Simulation summary

## Si(111) with one H bonded to every outermost Si atom, etch step (*Si)SiCl3 + HCl(g) → *SiH + SiCl4(g) (HCl breaking the last Si-Si back bond), surface unit cell of 1.15 nm²
r2SCAN+rVV10 results
d(Si–H) of the new bond in the product: 1.50 Å

## α-cristobalite SiO2(101) with 4.9 single silanols per nm², etch step (*O)2SiF2 + H2(g) → (*O)SiHF2 + *OH (H2 breaking the Si-O back bond; once the site has reacted with 1 HF), 1.63 nm² cell
r2SCAN+rVV10 results
newly formed Si–H bond distance in the product state: 1.45 Å
newly formed O–H bond distance in the product state: 0.96 Å

## Si0.5Ge0.5(100)-(2×1) with one F per dimer atom, etch step (*Si)SiF3 + HF(g) → *SiH + SiF4(g) (HF breaking the last Si-Si back bond; once the site has reacted with 2 F2), initial bond lengths of one Si at the site: Si–F 1.56, 1.59 and 1.60 Å, Si–Si 2.34 Å, 1.22 nm² surface cell
r2SCAN+rVV10 results
remark: one random arrangement of the alloy
d(Si–H) of the new bond in the product: 1.48 Å

## β-Si3N4(0001) with 6.0 NH2 and 6.0 NH per nm², etch step (*N)2SiF2 + H(g) → (*N)SiHF2 + *N• (H• breaking the Si-N back bond, from the Si side; once the site has reacted with 1 HF; the site also has a dative bond to *NH2), 1.50 nm² cell
r2SCAN+rVV10 results
d(Si–H) of the new bond in the product: 1.49 Å